DFT results

Ca2AsI [R-3m]
functional: r2SCAN+rVV10
density: 3.85 g/cm^3
energy above the lowest-energy combination of other phases: -42 meV/atom
cohesive energy (E_coh): 3.89 eV per atom